Compound  Space group  Theory  Result
Sc2ZrRh5Ge2  P4/mbm  r2SCAN  colour CIELAB (L*) 74; colour CIELAB (a*) 2; colour CIELAB (b*) -1; colour CIELAB (C*) 2
PdSc6Ge2  P-62m, No. 189  r2SCAN  net magnetic moment 0.3 μB/atom
Cs6OBr4  R-3c, No. 167  r2SCAN+rVV10 shifted to the HSE06 gap  onset of direct absorption at 1 per μm 3.54 eV; theoretical onset above band gap 0.39 eV; onset of direct absorption at 10 per μm 4.33 eV; direct absorption at 589 nm 0.00 per μm; efficiency of an ideal solar cell 0.5 μm thick by direct absorption 1.7 %
AgLa3SiTe7  P63, No. 173  r2SCAN+rVV10  electrons per atom (filled shells, Ag 4d) 9.8; band centre from the valence band top (filled shells, Ag 4d) -4.19 eV; electrons per atom (filled shells, La 5d) 1.9; electrons per atom (filled shells, La 4f) 0.2; band centre from the valence band top (filled shells, La 4f) -1.27 eV; electrons per atom (filled shells, Si 3p) 2.5
Am3FeO6  Cmc21, No. 36  r2SCAN+U  other spins edge below the valence band top 2.30 eV; other spins edge above the conduction band bottom 1.69 eV
PdNiLi4O6  C2, No. 5  r2SCAN+U  hole mass (normal to the ab plane) 3.1 m_e; hole mass (along b) 3.2 m_e; hole mass (along a) 7.2 m_e
Zn3Pd2Si  Fd-3m, No. 227  r2SCAN  nearest neighbours (Pd–Si) 2.48 Å; nearest neighbours (Pd–Zn) 2.53 Å
InAgMg2  P4/mmm, No. 123  r2SCAN  reflectance (450 nm) 80 %; reflectance (550 nm) 80 %; reflectance (633 nm) 80 %; reflectance (650 nm) 80 %
Ga3Ru2NiSc3  P-62m, No. 189  r2SCAN  mean Bader charge (Sc) 1.53 e; mean Bader charge (Ni) -0.92 e; mean Bader charge (Ru) -1.56 e; mean Bader charge (Ga) -0.18 e
Dy2O2Te  I4/mmm, No. 139  r2SCAN  mean Bader basin volume (Dy) 14.9 Å³; mean Bader basin volume (O) 12.6 Å³; mean Bader basin volume (Te) 40.0 Å³
RbAuBr5  C2/c  HSE06  theoretical band gap 0.0 eV
LiBaSF  P4/nmm  r2SCAN  r2SCAN gap without the coupling 4.08 eV
Y5AsSe5  C2/m  r2SCAN+rVV10  mean Bader basin volume (Y) 15.5 Å³; mean Bader basin volume (As) 33.0 Å³; mean Bader basin volume (Se) 34.4 Å³
BiAu2Ca3  P-3m1, No. 164  r2SCAN  colour CIELAB (L*) 77; colour CIELAB (a*) 6; colour CIELAB (b*) 1; colour CIELAB (C*) 6
In5Zn3Ba2  P-4m2, No. 115  r2SCAN  interband ε2 (3 eV) 13; interband ε2 (5 eV) 3.8
AuLa4AsS2  P2/m, No. 10  r2SCAN+rVV10  electrons per atom (filled shells, As 4s) 1.5; band centre from the Fermi level (filled shells, As 4s) -10.38 eV; electrons per atom (filled shells, As 4p) 3.7; band centre from the Fermi level (filled shells, As 4p) -2.39 eV; electrons per atom (filled shells, S 3p) 4.5; band centre from the Fermi level (filled shells, S 3p) -4.38 eV
Ag2NiCoLa6  R-3, No. 148  r2SCAN  mean Bader charge (La) 1.04 e; mean Bader charge (Co) -1.50 e; mean Bader charge (Ni) -1.45 e; mean Bader charge (Ag) -1.66 e
ZnCaLi2F6  R3, No. 146  r2SCAN shifted to the HSE06 gap  refractive index at 589 nm (across c) 1.45; refractive index at 589 nm (along c) 1.44
CeIrH3  Cmcm  r2SCAN  absorption of a small sphere in water (400 to 700 nm) 18 μm²/μm³; absorption of a small sphere in water (700 to 1350 nm) 3.4 μm²/μm³
SrEuTe2  R-3m  r2SCAN+rVV10  mean Bader basin volume (Sr) 20.5 Å³; mean Bader basin volume (Eu) 22.2 Å³; mean Bader basin volume (Te) 50.4 Å³
Co4CaAs2  P42/mnm, No. 136  r2SCAN  net magnetic moment 0.9 μB/atom
MoCr2MnO8  Cmmm, No. 65  r2SCAN  mean spins with what they induce (Mn) 3.44 μB; mean spins with what they induce (Cr) 2.77 μB
InPd2O4  I41/a, No. 88  r2SCAN  colour CIELAB (L*) 54; colour CIELAB (a*) 1; colour CIELAB (b*) -7; colour CIELAB (C*) 7
Y5Se6  C2/m, No. 12  r2SCAN+rVV10  colour CIELAB (L*) 33; colour CIELAB (a*) 27; colour CIELAB (b*) -17; colour CIELAB (C*) 32